orthorhombic In2Ga2PAs3 in Cmm2 (P1 ordered phase, 67% dissimilar pairs) was studied in PET-MAD-S 1.6 (machine-learned potential), where its volume equals 24.9 Å³/atom.
Within M05, orthorhombic MgZn5S6 in C222 (-1% [001] uniaxial strain) is found to have a calculated band gap of 4.45 eV.
Within DFT-PBEsol, monoclinic Sr2AuSbO6 in C2/m (remark: without LO-TO splitting) is found to have a highest zone-center phonon of 713 cm-1.
Within DFT-HSE06, t-ZrO2 (strained +1.5% in shear between [100] and [001]) is found to have an electron effective mass of 0.79 m_e.
When Li2SiO3 (Cmc21) is measured, the formation enthalpy is -1648.1 kJ/mol (298 K). Li2SiO3 in Cmc21 was studied in DFT-PBEsol, where its formation energy equals -2.62 eV/atom.
Within rSCAN, orthorhombic Ti2BN in Cmcm (+3% [010] uniaxial strain) is found to have a density of states within about 0.2 eV of the Fermi level of 0.373 states/eV per atom.
SrNiO3 in Pm-3m was studied in r2SCAN+SOC (remark: doubtful), where its largest spin moment on one atom equals 0.880 μB.
monoclinic Zr6CN5 in C2/m was studied in DFT (LDA), where its density of states within about 0.4 eV of the Fermi level equals 0.291 states/eV per atom.
orthorhombic TaCoSi in Pnma was studied in DFT-PBEsol, where its elastic Debye temperature equals 498.1 K.
orthorhombic MnAl2Ge in Cmcm (spins antiparallel between neighbouring (100) planes) was studied in DFT-PBEsol (remark: doubtful: the average over energy may be far from the value at the Fermi level itself, and can even change the other way), where its density of states within about 0.4 eV of the Fermi level equals 0.402 states/eV per atom.
In3Ga5As8 in R3m (at 4 GPa) was studied in DFT-PBEsol (remark: doubtful: the gap is so narrow that the bands may be crossed or inverted), where its calculated smallest direct gap equals 0.020 eV.
Within DFT-PBEsol, tetragonal Sr3Ga in P4/mmm is found to have a volume of 39.4 Å³/atom.
Within DFT-r2SCAN, rhombohedral Mg2Ti3GaO8 in R-3m is found to have a volume of 10.9 Å³/atom.
Within DFT-r2SCAN, tetragonal Ta2Mn3Al in P4/mmm is found to have a formation energy of -0.13 eV/atom.
trigonal Pd3CuIn2 in P3m1 was studied in DFT-PBEsol, where its density equals 10.34 g/cm³, its mean distance to the nearest neighbour equals 2.666 Å, its lattice constant a equals 3.035 Å, its lattice constant c equals 12.33 Å and its mean distance from the Pd site to its 12 nearest neighbours equals 2.876 Å.
CuO2 in R-3m was studied in r2SCAN+rVV10, where its density of states within about 0.2 eV of the Fermi level equals 0.888 states/eV per atom and its mean Fermi velocity equals 2.275 10⁵ m/s.
monoclinic Ba3Bi2As4 in C2/c (at the lattice parameters of Ba3Bi2P4) was studied in LC-ωPBE (remark: doubtful: the k-points may have missed a band edge, or a crossing of bands), where its calculated smallest direct gap equals 4.577 eV.
Within HSE06+D3(BJ), monoclinic HfSnS3Se in Pm is found to have an electron effective mass of 0.37 m_e.
orthorhombic CaHgGe in Pnma was studied in DFT-HSE06, where its calculated band gap equals 0.00 eV.
Ta3Si4Ge2 in C2 was studied in rSCAN (remark: doubtful: it includes the strain energy of another functional's geometry), where its formation energy equals -0.35 eV/atom.
monoclinic V4Pd5Pt3 in C2 was studied in DFT-PBEsol, where its volume equals 14.0 Å³/atom.
In experiments on unstrained TaCo2Al (L2_1, Fm-3m), the saturation moment per atom is 0.375 μB. TaCo2Al in Fm-3m (+1% biaxial strain in the (001) plane) was studied in DFT-PBEsol (remark: doubtful: the smearing may have much effect on the result), where its magnetic moment equals 0.49 μB/atom.
Within DFT-PBEsol, InGa4As3Bi2 in R3m is found to have a calculated band gap of 0.00 eV.
cubic RuVCoGa in F-43m was studied in MACE-MPA-0 (machine-learned potential), where its longitudinal speed of sound in a polycrystal equals 5.932 km/s, its transverse speed of sound in a polycrystal equals 2.982 km/s and its elastic Debye temperature equals 425.2 K.
Within DFT-PBEsol, chalcopyrite AgGaS2 in I-42d (biaxial ε∥ = +0.8%, (110) plane) is found to have an electron effective mass of 0.13 m_e.
tetragonal In2CoNi9 in P4/mmm was studied in MACE-MPA-0 (machine-learned potential), where its lowest optical phonon at the zone centre (negative if imaginary) equals 86.59 cm⁻¹.
hexagonal AuPb in P63/mmc (at the lattice parameters of AuSn) was studied in PET-OMat-S (machine-learned potential), where its bulk modulus equals 90 GPa.
monoclinic SrTiAs2O8 in C2/c (at the lattice parameters of SrTiP2O8) was studied in DFT-HSE06, where its calculated band gap equals 4.47 eV.
tetragonal Ti5Co4Ag in P4/mmm was studied in DFT-PBEsol, where its magnetic moment equals 0.28 μB/atom.
monoclinic Mo5Cu2 in C2/m was studied in HISS, where its calculated band gap equals 0.00 eV.
Within r2SCAN+SOC, tetragonal YRuPO in P4/nmm (biaxial ε∥ = +1%, (001) plane) is found to have a calculated band gap of 0.00 eV.
Within SevenNet-0 (machine-learned potential), tetragonal SrLaN in P4/nmm (remark: doubtful: it relaxed to a cell whose proportions differ from the given one's by over 8%) is found to have an elastic constant C11 of 36.63 GPa, an elastic constant C12 of 56.22 GPa, an elastic constant C13 of 16.06 GPa, an elastic constant C33 of 21.01 GPa and an elastic constant C44 of 12.04 GPa.